Calculated properties

At the rev-vdW-DF2 level, a 5-atom Sb cluster on monolayer WS2 (unreacted with the surface) (remark: the same calculation in r2SCAN+rVV10 missed its lab check) shows an energy of the heaped or upright form less the flat-lying form of -0.85 eV.

At the LAK + Landauer transport level, Ta at the Σ7 (0001) twist grain boundary in hcp Ru (substituting for Ru, 0.75 solute atoms per nm²) (remark: the same calculation in r2SCAN missed its lab check on pure metals' clean boundaries; may not be converged) shows a specific resistance added to the clean boundary's of 0.011 fΩ m², a specific resistance of 0.645 fΩ m², a mean electron reflection probability of 52.2 % and a Landauer conductance per area of 0.8097 ×10¹⁵ S/m².

At the CCSD(T)//PBE0-D3(BJ) level, the gas-phase reaction ScCl2(NH2) → ScCl2 + NH2 (remark: not checked against measurements) shows a bond dissociation enthalpy at 298 K of 431.2 kJ/mol.

At the transition-state theory on r2SCAN+rVV10 level, the reaction Si-H* + Ge2H6 → Si-GeH2(GeH3)* + H2 on Si(100)-2×1:H, with a single H on every dimer atom (1.18 nm² surface unit cell, gas-phase pressure of 10 Pa) (remark: this method missed its lab check on sticking probabilities; with estimated vibrations) shows a log10 of the prefactor of the reaction from the adsorbed state in s⁻¹ (250 °C) of 13.0 and a log10 of the rate constant of the reaction from the adsorbed state in s⁻¹ (250 °C) of -8.6.

According to PBEsol ΔSCF on r2SCAN+rVV10 geometries, a Cl atom (bonded to Hf, and to Al of the surface; one of 2 alike) of intact adsorbed HfCl4 on pristine surface of amorphous Al2O3 (0.90 nm⁻² coverage) (remark: not checked against measurements; one small patch, and a learned potential made the glass; at best metastable, as a reacted form is lower) has a core-level Cl 2p3/2 binding-energy shift (relative to Cl bonded to Hf in gaseous HfCl4) of -0.76 eV.

At the r2SCAN-D4/SMD//B3LYP-D4 level, the tin-oxo resist model compound Sn(CH3)(OH)2-OSn(OH)2CH3 undergoing Sn–O cleavage by HF in aqueous medium (with 3 extra explicit water molecules and 1 M etchant, route where the new group first attaches to the metal) (remark: this method missed its lab check; no saddle was found, so a constrained structure stands in for it; includes the metal's uptake of water; the metal may hold too few waters; forms with a further bridge, which can be much lower, were left out) shows a Gibbs energy of the fourth transition state relative to the separated reactants (Sn-O breaks, 25 °C) of -4.5 kJ/mol.

At the PBE0-D3(BJ) level, gaseous AsCl2(OtBu) shows a dipole moment of 2.25 D, a HOMO energy of -8.20 eV, a calculated HOMO-LUMO gap of 6.94 eV, a zero-point energy of 338.3 kJ/mol, a standard entropy at 298 K of 437 J/(mol K) and a harmonic wavenumber of the strongest infrared band of 964 cm-1.

According to transition-state theory on r2SCAN+rVV10, the reaction Ru(EtCp)(dmpd) → Ru(dmpd)* + EtCp* (Ru(EtCp)(dmpd) = (2,4-dimethylpentadienyl)(ethylcyclopentadienyl)ruthenium) at a full inhibitor layer of acetylacetone (enol) (bound by Hacac → C5H7O2* + ½ H2; 3.4 per nm²) on bare TiN(100) (1.78 nm² cell, gas at 10 Pa) (remark: not checked against measurements; a surface atom is drawn up, over an unknown barrier; from a constrained structure, not a true saddle; its electronic state is in doubt; the final products' energy is unknown; with estimated vibrations) has a log10 of the net rate per site in s⁻¹, ignoring competing reactions (150 °C) of -57.8, a log10 of the net rate per site in s⁻¹, ignoring competing reactions (250 °C) of -47.0 and a log10 of the net rate per site in s⁻¹, ignoring competing reactions (350 °C) of -39.6.

According to PBEsol on r2SCAN geometries, vacancy-mediated ruthenium diffusion in MoP (molybdenum monophosphide) (space group P-6m2) (substitutional on the P site, paired with V_P) (remark: the same calculation in r2SCAN missed its lab check; an upper bound; a lower path may be missing) has an activation energy of diffusion at a fixed vacancy concentration of 1.04 eV.

At the LAK on r2SCAN geometries level, an O atom (neighbours Zn at 1.99 Å (which has 4 O), In at 2.22 Å (5 O), In at 2.24 Å (6 O), In at 2.24 Å (6 O); 2.52 Å from the defect) with the most spin in its sphere at interstitial H (charge 0; as H on metal; nearest metals Zn at 1.7 Å, Zn at 1.8 Å, In at 2.4 Å, Zn at 3.2 Å and In at 3.3 Å) in amorphous indium zinc oxide with an atomic In:Zn ratio of 1:1 (remark: a learned potential made the glass; the structure isn't a minimum in HSE06; this form is never the stable one in HSE06) shows a net s spin on the atom (in its PAW sphere) of 0.004 electrons and a net p spin on the atom (in its PAW sphere) of 0.145 electrons.

At the PBEsol on r2SCAN+rVV10 geometries level, Al dopant on the Zn sublattice at the (10-10)-plane 180° domain wall in wurtzite ZnO (zigzag IDB*, defect charge +1 e, 1 defect/201 Å² of domain wall, wall constrained to stay flat while moving) (remark: not checked against measurements; uncorrected for its images' field, which can attract the wall) shows a barrier for the wall to step through the defect (easier direction) of 2.568 eV, a barrier for the wall to step through the defect (harder direction) of 2.712 eV, a highest overall climb for the wall to pass the defect (easier direction) of 2.958 eV and a highest overall climb for the wall to pass the defect (harder direction) of 2.961 eV.

According to ωB97M-V//ωB97X-D3(BJ), the gas-phase dissociative electron attachment e⁻ + InMe2(acac) → InMe(acac) + CH3⁻ (acac: acetylacetonato) (remark: not checked against measurements) has a thermochemical threshold energy at 0 K of 2.80 eV.

At the harmonic transition-state theory on r2SCAN+rVV10//rev-vdW-DF2 level, the reaction SiCl* → Cl* + Si* on Si-terminated HfSi(210) (axes b < c < a) (remark: the same calculation in rev-vdW-DF2 missed its lab check on barriers) shows a log10 of the forward rate constant in s⁻¹ (200 °C) of 11.1, a log10 of the forward rate constant in s⁻¹ (300 °C) of 11.4, a log10 of the forward rate constant in s⁻¹ (400 °C) of 11.6 and a log10 of the backward rate constant in s⁻¹ (300 °C, per site at unit coverages) of 5.8.

At the ωB97X-D3(BJ) level, gaseous AlCl(NMe2)⁺ (singlet, cation of: chloro(dimethylamido)aluminium) shows a Al-Cl distance of 2.006 Å, a Al-N distance of 1.708 Å and a Cl-Al-N angle of 180 degrees.

According to r2SCAN + dilute-defect thermodynamics with r2SCAN vibrations, Al on Zr's site in Al3Zr (space group Pm-3m) (remark: not checked against measurements) has a log10 of the equilibrium concentration per lattice site at 400 °C (stoichiometric crystal) of -11.9, a log10 of the equilibrium concentration per lattice site at 400 °C (0.2 at.% excess Al) of -7.8 and a log10 of the equilibrium concentration per lattice site at 400 °C (0.2 at.% excess Zr) of -16.2.

According to DFT-PBEsol, interfacial S in the Ru(0001)/β-Si3N4(0001) coincidence-lattice supercell (1 solute per 1.58 nm², 25:3 surface unit cell match, twist angle 30°, Si3N4 strain 2.6% and 2.6%) (remark: the same calculation in r2SCAN missed its lab check; an idealized interface, with no sites tried inside the Si3N4; includes a transfer of charge that parted faces wouldn't have) has a Rice-Wang change in the work of separation per solute atom (negative if embrittling) (solute on the Si3N4 fracture surface) of 0.43 eV.